CaCu4P2 (P42/mnm) was studied in r2SCAN meta-GGA, where its λ equals 0.13, its share of the total EPC constant due to the three lowest-frequency phonon branches equals 10 %, its critical temperature for superconductivity equals 0.00 K, its Tc^aniso equals 0.00 K, its renormalized Sommerfeld coefficient γ0(1 + λep) equals 3.1 mJ/(K² mol of formula units) and its Fermi-level density of states g(EF) summed over spin equals 0.17 per eV per atom.